Computed values

With PBE0, we obtain for sodium tin oxide (Na4SnO4) (P-1) a computed minimum direct energy gap of 4.52 eV, a calculated density of 3.39 g/cc and a signed distance to the hull of all other phases (positive above) of 4 meV per atom.
Calculations on K3BS3 (P21/c) with hybrid DFT (HSE06) yield a computed minimum direct energy gap of 3.85 eV, a calculated density of 1.94 g/cc and a signed distance to the hull of all other phases (positive above) of -93 meV per atom.